formula; system; method; remark; result
amorphous In-Ga-O with In:Ga = 2:1; In atom (bonded to 5 O at 2.10 to 2.17 Å), quenched structure 7, no defects; r²SCAN with semicore states; "such values missed their lab check, which had only other elements; a learned potential made the glass"; ¹¹⁵In C_Q 246 MHz
amorphous In-Zn oxide (In:Zn = 2:1); "In atom (neighbours O at 2.03, 2.06, 2.09 and 2.10 Å; nearest metal Zn at 2.94 Å; 3.07 Å from the defect) at interstitial H (charge +1; as a hydroxyl; nearest metals In at 2.6 Å, In at 2.7 Å, In at 3.0 Å, In at 3.1 Å and In at 3.1 Å)"; DFT-r2SCAN; "such values missed their lab check, which had only other elements; a learned potential made the glass; includes a lasting rearrangement of the glass"; "¹¹⁵In C_Q 220 MHz; electric field gradient asymmetry parameter 0.89"
amorphous In-Ga-Zn oxide (In:Ga:Zn = 3:2:1); "In atom (bonded to 6 O; 3.75 Å from the defect) at an O vacancy holding two H (charge +2; as one H on metal and a hydroxyl; the missing O was bonded to 2 In and 2 Ga; nearest metals Ga at 1.7 Å, In at 2.3 Å, In at 2.4 Å, Ga at 2.6 Å and In at 3.5 Å)"; HSE06 on r²SCAN geometries; "such values missed their lab check, which had only other elements; a learned potential made the glass; the sign means little, as η is near 1"; ¹¹⁵In C_Q 241 MHz
a-InGaZnO (In:Ga:Zn = 1:3:6); "In atom (bonded to 5 O; 3.54 Å from the defect) at an O vacancy (charge 0; the missing O was bonded to 1 Ga and 3 Zn; nearest metals Ga at 1.4 Å, Zn at 1.7 Å, Zn at 1.8 Å, Zn at 2.5 Å and Zn at 3.5 Å)"; HSE06 on r²SCAN geometries; "such values missed their lab check, which had only other elements; a learned potential made the glass; the sign means little, as η is near 1"; ¹¹⁵In C_Q 150 MHz
amorphous In2O3; "In atom (bonded to 6 O; 2.93 Å from the defect) at interstitial H (charge +1; as a hydroxyl; nearest metals In at 2.6 Å, In at 2.7 Å, In at 2.7 Å, In at 2.9 Å and In at 2.9 Å)"; DFT-r2SCAN; "such values missed their lab check, which had only other elements; a learned potential made the glass"; "¹¹⁵In C_Q -94 MHz; electric field gradient asymmetry parameter 0.31"
amorphous In-Ga-O with In:Ga = 3:1; In atom (bonded to 5 O at 2.12 to 2.22 Å) (the higher in coupling of 2 such), quenched structure 8, no defects; LAK on r²SCAN geometries; "such values missed their lab check, which had only other elements; a learned potential made the glass"; ¹¹⁵In C_Q -127 MHz
amorphous In-Ga-Zn oxide (In:Ga:Zn = 4:1:1); In atom (bonded to 4 O at 2.00 to 2.10 Å), defect-free, quenched sample 7; LAK on r²SCAN geometries; "such values missed their lab check, which had only other elements; a learned potential made the glass"; ¹¹⁵In C_Q 200 MHz
amorphous In-Zn-O with In:Zn = 1:1; In atom (bonded to 4 O at 2.03 to 2.13 Å), quenched structure 6, no defects; r²SCAN with semicore states; "such values missed their lab check, which had only other elements; a learned potential made the glass"; ¹¹⁵In C_Q -357 MHz
a-InGaZnO (In:Ga:Zn = 3:1:1); "In atom (bonded to 5 O; to 6 O without the defect; 2.21 Å from the defect) at an O vacancy (charge +2; the missing O was bonded to 3 In; nearest metals In at 2.2 Å, In at 2.5 Å, In at 3.1 Å, Ga at 3.5 Å and In at 3.5 Å)"; HSE06 on r²SCAN geometries; "such values missed their lab check, which had only other elements; a learned potential made the glass"; ¹¹⁵In C_Q -158 MHz
a-InGaZnO (In:Ga:Zn = 5:1:3); "In atom (bonded to 5 O; 3.87 Å from the defect) at interstitial H (charge -1; as H on metal; nearest metals Zn at 1.7 Å, In at 1.9 Å, Zn at 2.5 Å, Ga at 2.9 Å and In at 3.2 Å)"; LAK on r²SCAN geometries; "such values missed their lab check, which had only other elements; a learned potential made the glass; usually not the lowest form at this charge"; ¹¹⁵In C_Q 244 MHz
amorphous In-Ga oxide (In:Ga = 1:1); "In atom (bonded to 6 O; 3.67 Å from the defect) at an O vacancy (charge +2; the missing O was bonded to 4 In; nearest metals In at 2.1 Å, In at 2.2 Å, In at 2.2 Å, In at 2.2 Å and Ga at 3.4 Å)"; DFT-r2SCAN; "such values missed their lab check, which had only other elements; a learned potential made the glass"; "¹¹⁵In C_Q 200 MHz; electric field gradient asymmetry parameter 0.48"
amorphous In-Ga-Zn oxide (In:Ga:Zn = 10:1:1); "In atom (neighbours O at 2.09, 2.10, 2.14, 2.17 and 2.49 Å; nearest metal Zn at 3.22 Å; 1.8 Å from the defect) at an O vacancy (charge +2; the missing O was bonded to 3 In; nearest metals In at 1.8 Å, In at 2.4 Å, In at 2.5 Å, In at 3.2 Å and In at 3.3 Å)"; LAK on r²SCAN geometries; "such values missed their lab check, which had only other elements; a learned potential made the glass"; "¹¹⁵In C_Q -220 MHz; electric field gradient asymmetry parameter 0.37"
amorphous In-Zn oxide (In:Zn = 1:2); In atom (bonded to 5 O at 2.04 to 2.18 Å), defect-free, quenched sample 4; LAK on r²SCAN geometries; "such values missed their lab check, which had only other elements; a learned potential made the glass"; ¹¹⁵In C_Q 119 MHz
a-InGaZnO (In:Ga:Zn = 2:3:1); "In atom (bonded to 5 O; 2.59 Å from the defect) at an O vacancy holding two H (charge 0; as two H on metals; the missing O was bonded to 2 In and 2 Ga; nearest metals Ga at 2.2 Å, In at 2.3 Å, In at 2.4 Å, Ga at 2.5 Å and In at 3.4 Å)"; LAK on r²SCAN geometries; "such values missed their lab check, which had only other elements; a learned potential made the glass"; ¹¹⁵In C_Q 302 MHz
amorphous In-Zn-O with In:Zn = 5:1; In atom (bonded to 6 O at 2.08 to 2.41 Å), quenched structure 4, no defects; LAK on r²SCAN geometries; "such values missed their lab check, which had only other elements; a learned potential made the glass; the sign means little, as η is near 1"; ¹¹⁵In C_Q 216 MHz
a-InGaZnO4 obtained at a quenching rate of 3 K ps⁻¹; "In atom (bonded to 5 O; 2.60 Å from the defect) at an O vacancy holding one H (charge -1; as H on metal; the missing O was bonded to 1 In, 1 Ga and 1 Zn; nearest metals Ga at 1.6 Å, In at 1.9 Å, Zn at 1.9 Å, Ga at 3.2 Å and In at 3.5 Å)"; HSE06 on r²SCAN geometries; "such values missed their lab check, which had only other elements; a learned potential made the glass; metals trap two of the electrons, and in HSE06 such forms are almost never as stable as charge +1; includes a lasting rearrangement of the glass"; ¹¹⁵In C_Q 115 MHz